Simulation summary

Calculations on the ionizing collision of an electron with a free Hf(SiCl3)Cl3 molecule producing Hf(SiCl3)Cl2 + Cl⁺ + 2e with r2SCAN-D4//ωB97X-D3(BJ) (remark: not checked against measurements) yield a minimum energy thermochemically required for the reaction at 0 K of 18.50 eV.

With CCSD(T)//ωB97X-D3(BJ), we obtain for the gas-phase dissociative electron attachment e⁻ + MeN=CH2 → CH3NCH⁻ + H (parent molecule: N-methylmethanimine) (remark: not checked against measurements) a minimum energy thermochemically required for the reaction at 0 K of 3.54 eV.

With PBE0-D3(BJ)//ωB97X-D3(BJ), we obtain for the gas-phase dissociative ionization e⁻ + AsH2Et → AsHEt + H⁺ + 2 e⁻ (remark: not checked against measurements) a minimum energy thermochemically required for the reaction at 0 K of 16.65 eV.

Calculations on the gas-phase ion-pair formation e⁻ + InMe2(OSiMe3) → InMe(OSiMe3)⁺ + CH3⁻ + e⁻ with ωB97M-V//ωB97X-D3(BJ) (remark: not checked against measurements) yield a minimum energy thermochemically required for the reaction at 0 K of 9.02 eV.

Calculations on the gas-phase dissociative electron attachment e⁻ + MeC≡CMe → CH3CC + CH3⁻ (parent molecule: 2-butyne) with PBE0-D3(BJ)//ωB97X-D3(BJ) (remark: not checked against measurements) yield a minimum energy thermochemically required for the reaction at 0 K of 5.51 eV.

With r2SCAN-D4//ωB97X-D3(BJ), we obtain for the gas-phase dissociative ionization e⁻ + InEt3 → InEt2⁺ + C2H5 + 2 e⁻ (remark: not checked against measurements) a minimum energy thermochemically required for the reaction at 0 K of 7.85 eV.

Calculations on the gas-phase ion-pair formation e⁻ + AlCl(OEt) → AlCl⁻ + OEt⁺ (rearranged) + e⁻ with r2SCAN-D4//ωB97X-D3(BJ) (remark: not checked against measurements) yield a minimum energy thermochemically required for the reaction at 0 K of 9.03 eV.

With PBE0-D3(BJ)//ωB97X-D3(BJ), we obtain for the gas-phase dissociative electron attachment e⁻ + GaBr2I → GaBrI⁻ + Br (remark: not checked against measurements) a minimum energy thermochemically required for the reaction at 0 K of 0.35 eV.

With PBE0-D3(BJ)//ωB97X-D3(BJ), we obtain for the gas-phase ion-pair formation e⁻ + YMeCl2 → YCl2⁺ + CH3⁻ + e⁻ (remark: not checked against measurements) a minimum energy thermochemically required for the reaction at 0 K of 9.46 eV.

With r2SCAN-D4//ωB97X-D3(BJ), we obtain for the gas-phase dissociative ionization e⁻ + GaH2(OiPr) → GaH(OiPr)⁺ + H + 2 e⁻ (remark: not checked against measurements) a minimum energy thermochemically required for the reaction at 0 K of 10.12 eV.

Calculations on the gas-phase ion-pair formation e⁻ + CoH(CO)2 → Co(CO)2⁺ + H⁻ + e⁻ with PBE0-D3(BJ)//ωB97X-D3(BJ) (remark: not checked against measurements) yield a minimum energy thermochemically required for the reaction at 0 K of 8.43 eV.

With CCSD(T)//ωB97X-D3(BJ), we obtain for the gas-phase dissociative electron attachment e⁻ + NH2Br → NHBr⁻ (as loosely held pieces) + H (remark: not checked against measurements) a minimum energy thermochemically required for the reaction at 0 K of 2.32 eV.

Calculations on the gas-phase dissociative electron attachment e⁻ + InCl2 → InCl + Cl⁻ with PBE0-D3(BJ)//ωB97X-D3(BJ) (remark: not checked against measurements) yield a minimum energy thermochemically required for the reaction at 0 K of -1.60 eV.

With r2SCAN-D4//ωB97X-D3(BJ), we obtain for the gas-phase dissociative ionization e⁻ + CoCl2Br → CoClBr⁺ + Cl + 2 e⁻ (remark: not checked against measurements) a minimum energy thermochemically required for the reaction at 0 K of 12.30 eV.

Calculations on the gas-phase dissociative electron attachment e⁻ + RuF2(NH2) → RuF2⁻ + NH2 with CCSD(T)//ωB97X-D3(BJ) (remark: not checked against measurements; a ground state's spin is unsure) yield a minimum energy thermochemically required for the reaction at 0 K of 0.05 eV.

With B2GP-PLYP-D3(BJ)//ωB97X-D3(BJ), we obtain for the gas-phase ion-pair formation e⁻ + CuCl(PMe3) → CuCl⁻ + PMe3⁺ + e⁻ (remark: not checked against measurements) a minimum energy thermochemically required for the reaction at 0 K of 8.81 eV.